First-principles data

## PbF$_2$ (bulk) (space group Fm-3m), etch reaction PbF2(s) + 2 HNMe2(g) → Pb(NMe2)2(g) + 2 HF(g)
HSE06-D3(BJ)//r2SCAN+rVV10 results
remark: only r2SCAN+rVV10 has a lab check's verdict
overall reaction energy, normalised to the number of atoms removed: 4.09 eV